Calculated properties

Crystal & Symmetry & Functional & ε∞ & Refractive index & Birefringence Δn & Electronic zero-frequency reflectivity R(0) & Electronic contribution to the polarizability [Å³ per formula unit] & expt. \\
\hline
fluoro-tremolite Mg5Ca2Si8O22F2 & - & HSE & 2.52 & 1.59 & 0.024 & 0.051 & 36.1 & refractive index = 1.581 (fluor-tremolite, monoclinic, at 589 nm, least principal value) \\
Ce2NCl3 & Ibam, no. 72 & HSE & 3.99 & 2.00 & 0.101 & 0.111 & 17.2 & - \\